Simulation summary

DFT-r2SCAN gives Sc4C2Bi (space group R-3m) a formation energy of -0.71 eV/atom.

PET-MAD-S 1.6 (machine-learned potential) predicts that Au3 In1 Sb1 (space group Pmmn) has a formation energy of -0.08 eV/atom.

r2SCAN+D3(BJ) gives Al1 Cu4 Zn1 (space group C2/m) a formation energy of -0.15 eV/atom.

PET-OMAD-S (machine-learned potential) gives P2 Pt2 Sr1 Y1 (space group P-3m1) a formation energy of -1.28 eV/atom.

DFT-r2SCAN gives Cu1 O4 U1 (space group P21/c) a formation energy of -2.42 eV/atom.

BLYP predicts that Ba2 Cd1 O2 S2 Zn1 (space group Cm) (remark: doubtful: it includes the strain energy of another functional's geometry) has a formation energy of -1.91 eV/atom.

DFT (LDA) gives Al1 Ca1 Ni1 (space group Pbcm) (remark: doubtful: it includes the strain energy of another functional's geometry) a formation energy of -0.36 eV/atom.

SOGGA predicts that Br6 In1 Sn1 Y1 (space group P312) (remark: doubtful: it includes the strain energy of another functional's geometry) has a formation energy of -1.34 eV/atom.

DFT-PBEsol gives Sr2CdTeO6 (space group C2/m) a formation energy of -2.02 eV/atom.

MACE-MPA-0 (machine-learned potential) predicts that GeTe2 (space group I-42d) (remark: doubtful: it relaxed to a cell whose proportions differ from the given one's by over 8%) has a formation energy of -0.02 eV/atom.

MS1 predicts that Pt1 S6 Sn1 Zr1 (space group Cm) (remark: doubtful: it includes the strain energy of another functional's geometry) has a formation energy of -0.77 eV/atom.

DFT-r2SCAN gives Ca2 In1 Pd2 (space group C2/c) a formation energy of -0.77 eV/atom.